Simulation summary

Crystal; Symmetry; Theory; Result
ScTaN2O; Cmmm; r2SCAN; "theoretical density 5.472 g/cm3; mean nearest-neighbour (NN) spacing 1.951 angstrom; lattice parameter a 5.511 angstrom; lattice constant b 10.55 angstrom; cell length c 5.637 angstrom; mean Ta–neighbor distance (5 nearest neighbors) 2.011 angstrom"
Al2AsPO8; I-4; PBEsol; "theoretical density 2.471 g/cm3; mean nearest-neighbour (NN) spacing 1.636 angstrom; lattice parameter a 7.185 angstrom; cell length c 14.98 angstrom; mean As–neighbor distance (4 nearest neighbors) 1.694 angstrom; mean P–neighbor distance (4 nearest neighbors) 1.535 angstrom"
monoclinic HfZrCl8; P2; r²SCAN+D3(BJ); "theoretical density 3.396 g/cm3; mean nearest-neighbour (NN) spacing 2.380 angstrom; lattice parameter a 6.195 angstrom; lattice constant b 7.332 angstrom; cell length c 6.300 angstrom; angle β between the conventional lattice vectors a and c 109.0 degrees"
rhombohedral LiAgBiNbO6; R3; PBEsol; "theoretical density 7.032 g/cm3; mean nearest-neighbour (NN) spacing 2.037 angstrom; lattice parameter a 5.476 angstrom; cell length c 13.99 angstrom; mean Li–neighbor distance (3 nearest neighbors) 2.166 angstrom; mean Ag–neighbor distance (3 nearest neighbors) 2.199 angstrom"